## Li2ZrTeO6 (R3), Hg substituting for Li (site 2 of 2), 1 in 8
PBE results
substitution energy E_sub: 5.26 eV

## thenardite (anhydrous sodium sulfate), Cd_Na defect, 1 of 8 replaced
r2SCAN results
substitution energy E_sub: 3.98 eV

## ZrTiS2Se2 (P3m1), Br_S defect (next to 3 Ti), 1 of 8 replaced
r²SCAN+D3(BJ) results
substitution energy E_sub: -0.20 eV

## In3Ga2Al3N8 (P3m1), Cd_Ga defect (site 2 of 2), 1 of 6 replaced
PET-OMat-S (machine-learned potential) results
substitution energy E_sub: 2.61 eV

## fcc scandium, Ta_Sc defect, 1 of 27 replaced
vdW-DF results
remark: doubtful: it includes the strain energy of another functional's geometry
substitution energy E_sub: 0.38 eV

## Fe3O4 (I41/amd), Cu substituting for Fe (4-fold site), 1 in 12
PBEsol results
substitution energy E_sub: 2.01 eV

## Ti2HfCN2 (P-3m1), W_Ti defect, 1 of 8 replaced
PBE results
remark: doubtful: it includes the strain energy of another functional's geometry
substitution energy E_sub: 2.30 eV

## In2AsSb (P4mm), Te_As defect (site 1 of 4), 1 of 8 replaced
PET-MAD-S 1.6 (machine-learned potential) results
substitution energy E_sub: -0.14 eV

## GeSiO4 (I41md), B substituting for Ge, 1 in 6
LDA results
substitution energy E_sub: 2.22 eV

## Sc3AlN (Pm-3m), Sb_Al defect, 1 of 7 replaced
SevenNet-l3i5 (machine-learned potential) results
substitution energy E_sub: -1.19 eV

## ZrSnSe4 (P2/m), Sb_Sn defect, biaxially strained by -3% in (100) (hexagonal {0001}), doped at 1 in 4
optB88-vdW results
remark: doubtful: it includes the strain energy of another functional's geometry
substitution energy E_sub: 0.39 eV

## GeSi7 (P1), B_Si defect (site 3 of 7), 1 of 28 replaced
MACE-MPA-0 (machine-learned potential) results
substitution energy E_sub: 0.71 eV

## In2Al3P4As (R3m), Ge_In defect (next to 4 P), 1 of 8 replaced
MACE-MPA-0 (machine-learned potential) results
substitution energy E_sub: 0.85 eV

## TiSnSe4 (P3m1), Ga_Sn defect, 1 of 4 replaced
r²SCAN+rVV10 results
remark: doubtful: it includes the strain energy of another functional's geometry
substitution energy E_sub: 0.33 eV

## As2Te3 (C2/m), Mg substituting for As (next to 6 Te), 1 in 12
LDA results
remark: doubtful: it includes the strain energy of another functional's geometry
substitution energy E_sub: -1.31 eV

## BiSbTe3 (R3m), Ti_Bi defect, 1 of 7 replaced
PBE+D3(BJ) results
substitution energy E_sub: -0.48 eV